Calculated properties

We ran LDA on LaAgZnIn (space group F4̄3m) and found that its theoretical band gap is 0.0 eV.
When GeHfO₄ (space group Cmmm) is calculated with HSE06, the theoretical band gap is 3.3 eV.